Simulation summary

r2SCAN with the coupling to phonons gives SrAl4 (space group I4/mmm) a Sommerfeld constant γ from r2SCAN of 3.79 mJ/(mol K²). r2SCAN with the coupling to phonons gives CaIr2Si2 (space group I4/mmm) a Sommerfeld constant γ from r2SCAN of 3.60 mJ/(mol K²). r2SCAN with the coupling to phonons gives Y3Sc6Tl2PbC3 (space group P4/mmm) a Sommerfeld constant γ from r2SCAN of 12.51 mJ/(mol K²). r2SCAN with the coupling to phonons gives ZrTi2Ga4 (space group I4/mmm) a Sommerfeld constant γ from r2SCAN of 14.26 mJ/(mol K²). r2SCAN with the coupling to phonons predicts that Li2RhH3 (space group Immm) has a Sommerfeld constant γ from r2SCAN of 2.53 mJ/(mol K²). r2SCAN with the coupling to phonons gives NaPb7S8 (space group P4/mmm) a Sommerfeld constant γ from r2SCAN of 21.05 mJ/(mol K²). r2SCAN with the coupling to phonons predicts that gamma-TiH (space group P4_2/mmc) has a Sommerfeld constant γ from r2SCAN of 2.45 mJ/(mol K²). r2SCAN with the coupling to phonons predicts that Lu2RuZn (space group Fm-3m) has a Sommerfeld constant γ from r2SCAN of 7.15 mJ/(mol K²). r2SCAN with the coupling to phonons gives Heusler LuCu2In (space group Fm-3m) a Sommerfeld constant γ from r2SCAN of 4.30 mJ/(mol K²). r2SCAN with the coupling to phonons predicts that Pd2AgH2 (space group I4/mmm) has a Sommerfeld constant γ from r2SCAN of 5.00 mJ/(mol K²). r2SCAN with the coupling to phonons gives Au2InPb3 (space group P-4m2) a Sommerfeld constant γ from r2SCAN of 11.24 mJ/(mol K²). r2SCAN with the coupling to phonons gives spinel CuCo2S4 a Sommerfeld constant γ from r2SCAN of 15.98 mJ/(mol K²). r2SCAN with the coupling to phonons gives SrAl2Si2 (space group I4/mmm) a Sommerfeld constant γ from r2SCAN of 2.14 mJ/(mol K²). r2SCAN with the coupling to phonons gives BaIrSi3 (space group I4mm) a Sommerfeld constant γ from r2SCAN of 5.84 mJ/(mol K²). r2SCAN with the coupling to phonons gives CuZnSb (space group F-43m) a Sommerfeld constant γ from r2SCAN of 2.56 mJ/(mol K²). r2SCAN with the coupling to phonons gives ZrInH (space group P-6m2) a Sommerfeld constant γ from r2SCAN of 2.86 mJ/(mol K²). r2SCAN with the coupling to phonons gives L10 PtZn (space group P4/mmm) a Sommerfeld constant γ from r2SCAN of 1.14 mJ/(mol K²). r2SCAN with the coupling to phonons predicts that La10Dy2Al3Sn (space group Pm) has a Sommerfeld constant γ from r2SCAN of 107.42 mJ/(mol K²). r2SCAN with the coupling to phonons gives Ba4Pt3Si (space group Amm2) a Sommerfeld constant γ from r2SCAN of 20.41 mJ/(mol K²). r2SCAN with the coupling to phonons gives Ti2ZnAl (space group P4/mmm) a Sommerfeld constant γ from r2SCAN of 11.64 mJ/(mol K²). r2SCAN with the coupling to phonons predicts that CsCl-type CuBe has a Sommerfeld constant γ from r2SCAN of 1.45 mJ/(mol K²). r2SCAN with the coupling to phonons gives TiAl3-type Pd3Tl (space group I4/mmm) a Sommerfeld constant γ from r2SCAN of 3.65 mJ/(mol K²). r2SCAN with the coupling to phonons gives PtCuSb (space group F-43m) a Sommerfeld constant γ from r2SCAN of 7.16 mJ/(mol K²). r2SCAN with the coupling to phonons gives Li2ZrHgCd2 (space group P4/mmm) a Sommerfeld constant γ from r2SCAN of 10.83 mJ/(mol K²).